Calculated properties

As measured, Ti3Al (P63/mmc) has a band gap of 0 eV (metallic, no gap). HISS gives L12 Ti3Al (Pm-3m) a calculated Eg of 0.00 eV.

r2SCAN meta-GGA predicts that tetragonal Be2SnSiP4 (I-4, tetragonal) (+3% (001) biaxial strain, out-of-plane dimension fixed) has a lowest Γ-point phonon frequency excluding acoustic modes (imaginary reported as negative) of 142.8 cm^-1, a one-third of the trace of the high-frequency dielectric tensor of 9.315 and a directionally averaged long-wavelength refractive index of 3.052.

BEEF-vdW gives tetragonal In2Al2SbAs3 (P-4m2, tetragonal) (remark: without LO-TO splitting) a highest optical phonon frequency at Γ of 338 cm^-1.

r2SCAN meta-GGA predicts that La2Cu2Sn (Cmmm) has a DOS near EF (about ±0.2 eV) of 0.744 states/eV per atom, a G_VRH of 22.30 GPa, an isotropic Young's modulus in the Voigt–Reuss–Hill (VRH) scheme of 59.88 GPa, a Poisson's ratio (Hill) of 0.343, an isotropic aggregate VP of 3.608 km/s and a vt (polycrystal) of 1.764 km/s.

r2SCAN meta-GGA gives tetragonal WPt4 (I4/m, tetragonal) an average volume per atom of 15.2 Å^3/atom.

GGA-PBEsol gives tetragonal Ga4PAs2Sb (I-4, tetragonal) (remark: without LO-TO splitting) a highest optical phonon frequency at Γ of 334 cm^-1.

PET-OMAD-S (machine-learned potential) gives YPt3B (P4mm) a G_VRH of 58.99 GPa, an isotropic Young's modulus in the Voigt–Reuss–Hill (VRH) scheme of 160.3 GPa, an elastic stiffness coefficient c11 of 254.4 GPa, an elastic stiffness coefficient c12 of 159.0 GPa, an elastic stiffness coefficient c13 of 155.2 GPa and an elastic stiffness coefficient c33 of 261.3 GPa.

r2SCAN meta-GGA gives tetragonal NaLi2GaI4 (I4/mmm, tetragonal) a calculated Eg of 2.07 eV.